Calculated properties

When Sr₃PbGa₂Ta₂O₁₂ (R3̄, No. 148) is calculated with r²SCAN, the density is 7.84 g/cm³, the energy above competing phases is 13 meV/atom and the cohesive energy is 6.01 eV/atom.
When ordered Rb₀.₅Na₀.₅SnOF₃ (Pnma, No. 62) is calculated with HSE, the magnetic moment is 0.0 μB/atom.
When ScNbO₄ (Cmcm, No. 63) is calculated with r²SCAN, the shear modulus is 41 GPa and the Young's modulus is 104 GPa.
When Li₈Al₂S₇ (P1̄, No. 2) is calculated with r²SCAN, the bulk modulus is 34 GPa.
We ran r²SCAN on neutral V_{C} in Nb₄CuC₂ (P6₃/mmc, No. 194) and found that its change of the net moment by a vacancy is 0.00 μB.
We ran r²SCAN on ScVGe (P4/nmm) and found that its formation energy is -0.7 eV/atom.
When Nd₂Te₃O₁₂ (C2/c, No. 15) is calculated with HSE (remark: 4f levels left out), the calculated least direct gap is 3.33 eV.
We ran r²SCAN on Mn₄Al₅Pb (P4/nmm, No. 129) and found that its formation energy is -0.2 eV/atom.